Calculated properties

When the reaction Zn-O + HBr → Zn-Br + H-O of one molecule with one Zn-O bond in a-InGaZnO4 (at one 1.92 Å bond picked for a low transition state, with the attacked Zn bonded to 4 O, and the leaving O to 2 Ga and 1 Zn at angles of 122° and 123° to the bond, in the product) is calculated with r2SCAN+rVV10 (remark: a learned potential made the glass; other bonds change too; the molecule falls apart with no barrier; the attacked bond doesn't fully break), the distance from the attacked Zn to the leaving O is 2.26 Å, the distance from the attacked Zn to the molecule's Br is 2.39 Å, the distance from the molecule's Br to the transferred H is 2.95 Å and the distance from the leaving O to the transferred H is 1.06 Å.